Within r²SCAN + T-matrix and Boltzmann transport, Rh on C's site in 4H-SiC (P63mc) (4H polytype, quasi-cubic (k) C site, charge +1, no free-carrier scattering, 1e20 defects/cm³, averaged over directions) (remark: this method missed its lab check on dopants that give free carriers; the defect's scattering is probably a little low) is found to have a lattice thermal conductivity κ_L at room temperature for a boundary mean free path of 20 nm of 23.3 W/m-K, a lattice thermal conductivity κ_L at room temperature for a boundary mean free path of 100 nm of 46.5 W/m-K and a lattice thermal conductivity κ_L at room temperature for a boundary mean free path of 1000 nm of 71.9 W/m-K.